Calculated properties

- PbSnSSe (11-20) surface (R3m, No. 160), 8.4 Å film: PBEsol surface energy σ 0.30 J/m^2
- ilmenite-type LiTaO3 (11-20) surface, 5.3 Å film: PET-OMat-S (machine-learned potential) surface energy σ 0.55 J/m^2
- Ta6CN5 (010) surface (Amm2, No. 38), 13.7 Å film: MACE-MPA-0 (machine-learned potential) surface energy σ 2.32 J/m^2
- Ga2AlSbAs2 (11-20) surface (P3m1, No. 156), 6.2 Å film: PBEsol surface energy σ 0.67 J/m^2